DFT results

At the transition-state theory on r2SCAN+rVV10 level, (cyclopentadienyl)tris(dimethylamido)hafnium adsorbed on a full inhibitor layer of benzotriazole (bound by benzotriazole → C6H5N3*; 2.0 per nm²) on clean (110) surface of tungsten (1.48 nm² surface unit cell, gas-phase pressure of 10 Pa) (remark: not checked against measurements; the adsorbed precursor has a lower state, perhaps behind a barrier; with estimated vibrations) shows a log10 of the fractional coverage of physisorbed or chemisorbed intact molecules in equilibrium with the gas at 250 °C, not counting reactions of -4.0.
According to transition-state theory on rev-vdW-DF2//r2SCAN+rVV10, bis(ethylcyclopentadienyl)ruthenium adsorbed on a full inhibitor layer of (dimethylamino)trimethylsilane (bound by SiMe3(NMe2) + H* → SiC3H9* + C2H7N; 2.7 per nm²), less one molecule per cell, on OH-terminated amorphous Al2O3 (7.2 OH nm⁻²) (1.11 nm² surface unit cell, gas-phase pressure of 10 Pa) (remark: not checked against measurements; one patch of a glass that a learned potential made; the slab has a lower form; with estimated vibrations) has a log10 of the fractional coverage of physisorbed or chemisorbed intact molecules in equilibrium with the gas at 250 °C, not counting reactions of -7.2.
According to transition-state theory on optB88-vdW//r2SCAN+rVV10, MoO2Cl2 adsorbed on a full inhibitor layer of HCOOH (bound by HCOOH → CHO2* + ½ H2; 5.6 per nm²), less one molecule per cell, on clean TiN (100) facet (1.78 nm² surface unit cell, gas-phase pressure of 10 Pa) (remark: not checked against measurements; with estimated vibrations) has a log10 of the fractional coverage of physisorbed or chemisorbed intact molecules in equilibrium with the gas at 400 °C, not counting reactions of -1.1.
According to transition-state theory on rev-vdW-DF2//r2SCAN+rVV10, H2 adsorbed on a full inhibitor layer of HCOOH (bound by HCOOH → CHO2* + ½ H2; 6.7 per nm²) on clean (111) surface of copper (1.48 nm² surface unit cell, gas-phase pressure of 10 Pa) (remark: r2SCAN+rVV10 missed its lab check on layers' densities and losses) has a log10 of the fractional coverage of physisorbed or chemisorbed intact molecules in equilibrium with the gas at 250 °C, not counting reactions of -8.1.